First-principles data

DFT-r2SCAN predicts that BaTiO3 (barium titanium oxide) (space group C2/c) has an electron effective mass at 6° from the normal to the ab plane of 9.2 mₑ, an electron effective mass along the b axis of 19 mₑ and an effective mass of electrons at an angle of 6° to the crystallographic a axis of 28 mₑ. As measured, BaTiO3 (P4mm) has an electron mass of 6.5 m_e (n-type).